Computed values

We ran GGA-PBEsol on Co3Ag2Sn (C2/m) and found that its V/N is 14.4 Å^3/atom. When AgBiO2 (C2/m, monoclinic) is calculated with r²SCAN, the V/N is 18.5 Å^3/atom. When NaCl-type stannous selenide ([111] axis strained uniaxially by -4.5%) is calculated with r²SCAN, the lowest zone-center optical phonon frequency (negative if imaginary) is -56.69 cm^-1. When Rb4KH5 (R-3m) (on the lattice of Cs4KH5) is calculated with r²SCAN, the lowest zone-center optical phonon frequency (negative if imaginary) is 26.65 cm^-1, the mean high-frequency relative permittivity is 2.529, the zero-frequency electronic refractive index (directional average) is 1.590 and the optical birefringence (extraordinary minus ordinary) is 0.002.